{"compound": "InGaSe3", "space_group": "Cm, #8", "system": "bands: hse06, direction: fastest, kelvin: 300, field: 100, length: 50", "method": "ensemble Monte Carlo (on r2SCAN's valleys corrected by HSE06)", "electron peak velocity v_peak [10⁷ cm/s]": 1.47, "field required for 90% of maximum electron velocity [kV/cm]": 22, "field E_p at the maximum of the electron velocity-field characteristic [kV/cm]": 29, "relative decrease in electron velocity between the peak-velocity field and twice that field [%]": 27, "electron drift velocity v_d at E = 100 kV/cm [10⁷ cm/s]": 0.82, "average electron energy at 100 kV/cm [eV]": 0.735}
{"compound": "Sr2MgCdSn4O12", "space_group": "R3", "system": "bands: hse06, direction: fastest, kelvin: 300, field: 300, length: 50", "method": "ensemble Monte Carlo (on r2SCAN's valleys corrected by HSE06)", "electron peak velocity v_peak [10⁷ cm/s]": 2.37, "field required for 90% of maximum electron velocity [kV/cm]": 330, "electron drift velocity v_d at E = 300 kV/cm [10⁷ cm/s]": 2.00, "average electron energy at 300 kV/cm [eV]": 0.176, "average electron velocity over the first 50 nm at 300 kV/cm [10⁷ cm/s]": 1.89, "longitudinal electron mobility (∥ E, Monte Carlo) [cm²/Vs]": 190}
{"compound": "Li2Cd5SiTe8", "space_group": "I-4m2", "system": "bands: hse06, direction: fastest, kelvin: 300, field: 100, length: 50", "method": "ensemble Monte Carlo (on r2SCAN's valleys corrected by HSE06)", "electron peak velocity v_peak [10⁷ cm/s]": 0.84, "field required for 90% of maximum electron velocity [kV/cm]": 31, "relative decrease in electron velocity between the peak-velocity field and twice that field [%]": 16, "electron drift velocity v_d at E = 100 kV/cm [10⁷ cm/s]": 0.69, "average electron energy at 100 kV/cm [eV]": 0.320, "average electron velocity over the first 50 nm at 100 kV/cm [10⁷ cm/s]": 1.18}
{"compound": "CdI2-type SiS2", "method": "ensemble Monte Carlo (on r2SCAN's valleys corrected by HSE06)", "remark": "still rising where the simulation ends", "electron peak velocity v_peak [10⁷ cm/s]": 1.58}